DFT results

At the MACE-MPA-0 (machine-learned potential) level, the (11-20) facet of InGaAlSb3 (P3m1) (film thickness 6.7 Å) shows a γ_surf of 0.4 J m-2. At the PW91 level, the (110) surface of RuFe2Ni (P4/mmm) (8.4 Å film) (remark: doubtful: it includes the strain energy of another functional's geometry) shows a γ_surf of 1.9 J m-2. At the PBE level, the (110) facet of zinc blende iron mononitride (film thickness 6.0 Å) shows a γ_surf of 1.4 J m-2. At the PBEsol level, the (10-10) facet of NiAs-type SnCu (P63/mmc) (film thickness 7.1 Å) shows a γ_surf of 1.0 J m-2. At the PBEsol+D3(BJ) level, the (110) surface of SrCaTe2 (P4/mmm) (19.4 Å film) shows a γ_surf of 0.6 J m-2. According to PET-OMat-S (machine-learned potential), the (100) facet of MoPtNi (Imm2) (film thickness 6.7 Å) has a γ_surf of 2.5 J m-2. According to PBEsol, the (11-20) facet of LaCuGe (P63/mmc) (film thickness 4.3 Å) has a γ_surf of 1.3 J m-2. According to PBEsol, the (010) facet of ordered Hf0.5Zr0.5O2 (P21/m) (film thickness 3.6 Å) has a γ_surf of 1.0 J m-2. According to MACE-MPA-0 (machine-learned potential), the (11-20) facet of Nb2WCN2 (P3m1) (film thickness 8.8 Å) has a γ_surf of 2.3 J m-2. According to PBE, the (100) facet of TiNiSi2 (Pmn21) (film thickness 9.5 Å) has a γ_surf of 1.3 J m-2. According to MACE-MPA-0 (machine-learned potential), the (11-20) facet of AuAlO2 (R-3m) (film thickness 7.2 Å) has a γ_surf of 1.2 J m-2. According to PET-MAD-S 1.6 (machine-learned potential), the (110) surface of YScInN3 (I4mm) (7.0 Å film) has a γ_surf of 1.1 J m-2. According to WC, the (10-10) facet of layered hexagonal aluminium nitride (P63/mmc) (film thickness 8.6 Å) (remark: doubtful: it includes the strain energy of another functional's geometry) has a γ_surf of 2.0 J m-2. According to PBE, the (11-20) surface of Cs2NaBr3 (P-3m1) (4.7 Å film) (remark: doubtful: it includes the strain energy of another functional's geometry) has a γ_surf of 0.1 J m-2. According to PBE, the (010) facet of ordered W0.5Mo0.5GeSi (Cmmm) (film thickness 8.1 Å) has a γ_surf of 1.6 J m-2. At the PBE level, the (010) facet of W2MoGe3Si3 (Cm) (film thickness 9.3 Å) shows a γ_surf of 1.9 J m-2. At the SevenNet-l3i5+D3(BJ) (machine-learned potential) level, the (11-20) surface of BaAgBi (P63/mmc) (7.4 Å film) shows a γ_surf of 0.7 J m-2. At the PBE level, the (110) facet of L10 FeNi (P4/mmm) (film thickness 3.5 Å) shows a γ_surf of 2.3 J m-2. When TiO2 (rutile, P42/mnm) is measured, the mean surface energy is 2.2 J/m² (anhydrous surface). At the PBEsol level, the (001) facet of titanium(IV) oxide(B) (film thickness 18.8 Å) shows a γ_surf of 0.6 J m-2. At the SevenNet-0 (machine-learned potential) level, the (001) facet of CoNiSi2 (P21) (film thickness 13.4 Å) shows a γ_surf of 0.9 J m-2. At the PBE level, the (110) facet of chalcopyrite-type zinc tin diphosphide (film thickness 7.9 Å) (remark: doubtful: it includes the strain energy of another functional's geometry) shows a γ_surf of 0.7 J m-2. At the PET-OMat-S (machine-learned potential) level, the (11-20) surface of hcp Y (P63/mmc) (3.6 Å film) shows a γ_surf of 1.1 J m-2. According to LDA, the (100) facet of Al2Cu (C2/m) (film thickness 8.0 Å) (remark: doubtful: it includes the strain energy of another functional's geometry) has a γ_surf of 1.3 J m-2. At the rev-vdW-DF2 level, the (11-20) surface of Al2AsSb (P3m1) (8.4 Å film) (remark: doubtful: it includes the strain energy of another functional's geometry) shows a γ_surf of 0.6 J m-2. At the PBE level, the (111) surface of antifluorite Mg2Sn (Fm-3m) (7.9 Å film) shows a γ_surf of 0.4 J m-2. According to PBE+D3(BJ), the (110) facet of cubic CsO4Cl (F-43m) (film thickness 11.4 Å) (remark: doubtful: the cells may differ in a second way, such as a distortion that only some of them made, so their differences needn't come from the stated change) has a γ_surf of 0.2 J m-2. At the RPBE level, the (110) facet of B2 CaCd (film thickness 8.0 Å) (remark: doubtful: it includes the strain energy of another functional's geometry) shows a γ_surf of 0.7 J m-2. According to SevenNet-l3i5 (machine-learned potential), the (110) facet of Fe4CoPt5 (P4/mmm) (film thickness 7.6 Å) has a γ_surf of 2.1 J m-2. According to PBEsol, the (010) facet of tantalum(V) oxide (Cmmm) (film thickness 13.0 Å) has a γ_surf of 0.7 J m-2. According to MACE-MPA-0+D3(BJ) (machine-learned potential), the (010) facet of ordered Hf0.5Ti0.5O2 (P21212) (film thickness 7.6 Å) has a γ_surf of 1.5 J m-2. According to r²SCAN, the (11-20) surface of AgCu2Sn (P-6m2) (8.1 Å film) (remark: doubtful: the cells may differ in a second way, such as a distortion that only some of them made, so their differences needn't come from the stated change) has a γ_surf of 0.9 J m-2. At the PBEsol level, the (010) facet of In3PAsSb (Imm2) (film thickness 8.7 Å) shows a γ_surf of 0.5 J m-2.